Calculated properties

| formula | symmetry | theory | imaginary dielectric function ε$_2$ (interband only) at 0.5 eV | imaginary dielectric function ε$_2$ (interband only) at 0.75 eV | imaginary dielectric function ε$_2$ (interband only) at 1 eV | imaginary dielectric function ε$_2$ (interband only) at 1.25 eV | imaginary dielectric function ε$_2$ (interband only) at 1.5 eV | imaginary dielectric function ε$_2$ (interband only) at 2 eV |
|---|---|---|---|---|---|---|---|---|
| W-Ni-Ir compound WNi$_6$Ir | Fmmm | DFT-r2SCAN | 139 | 111 | 82 | 56 | 44 | 32 |